{"compound": "hexagonal BaTiO3", "space_group": "P63/mmc", "system": "(10-10) surface, ending in 2 O over Ba2Ti2O2", "method": "r2SCAN meta-GGA", "direction-averaged surface stress (tensile positive) [N/m]": -0.2}
{"compound": "monoclinic Ba-Pt-In-Sn compound BaPt2InSn", "space_group": "P21/m", "system": "(010) face, BaPt2InSn-terminated, with BaPt2InSn beneath", "method": "r2SCAN meta-GGA", "direction-averaged surface stress (tensile positive) [N/m]": 1.4}
{"compound": "6-manganese tetraphosphide", "system": "(010) face, MnP4-terminated, with MnP2 beneath", "method": "r2SCAN meta-GGA", "direction-averaged surface stress (tensile positive) [N/m]": 0.6}
{"compound": "tetragonal Ca2Sr2SbAsO", "space_group": "I4mm", "system": "(110) face, terminated by a half-occupied layer of Ca, with Sr2SbAsO beneath", "method": "r²SCAN+rVV10", "direction-averaged surface stress (tensile positive) [N/m]": 0.4}
{"compound": "Ba2PtZn2", "space_group": "C2/m", "system": "(100) surface, ending in Ba over Zn", "method": "r2SCAN meta-GGA", "direction-averaged surface stress (tensile positive) [N/m]": 0.0}
{"compound": "rhombohedral TlBiTe2 (thallium bismuth telluride)", "space_group": "R-3m", "system": "(10-11) face, terminated by a half-occupied layer of Bi, with Te beneath", "method": "r²SCAN+rVV10", "direction-averaged surface stress (tensile positive) [N/m]": 0.1}
{"compound": "hexagonal La-Pt-Sn compound La6PtSn2", "space_group": "P-62m", "system": "(10-10) face, terminated by a half-occupied layer of La2Pt, with La beneath", "method": "r2SCAN meta-GGA", "direction-averaged surface stress (tensile positive) [N/m]": 0.3}
{"compound": "orthorhombic Rb2O2 (rubidium peroxide)", "space_group": "Immm", "system": "(101) face, Rb-terminated, with 2 O beneath", "method": "r2SCAN meta-GGA", "remark": "The ionisation energy lies outside the usual range, so it may be wrong", "direction-averaged surface stress (tensile positive) [N/m]": 0.6}